Simulation summary

Crystal & System & Theory & Remark & Result \\
\hline
SiCl2SiCl3 on Si-terminated tetragonal MoSi2(112) & - & RPBE//rev-vdW-DF2 & the same calculation in rev-vdW-DF2 missed its lab check & formation energy referenced to gas-phase HCl, SiH4 and H2 -3.76 eV \\
cyclo-CCCHCHCH adsorption structure on Mo(111) & - & rev-vdW-DF2 & this method missed its lab check & energy of formation from CH4(g) and H2(g) 3.96 eV \\
iPr-amd adsorbed on Co(0001) & iPr-amd: N,N'-diisopropylacetamidinate & RPBE//rev-vdW-DF2 & the same calculation in rev-vdW-DF2 missed its lab check & formation energy referenced to gas-phase CH4, NH3 and H2 9.09 eV \\
cyclo-C(CC)CCHCHCHCH adsorption structure on Ru(10-15) & - & optB88-vdW//rev-vdW-DF2 & the same calculation in rev-vdW-DF2 missed its lab check & energy of formation from CH4(g) and H2(g) 7.30 eV \\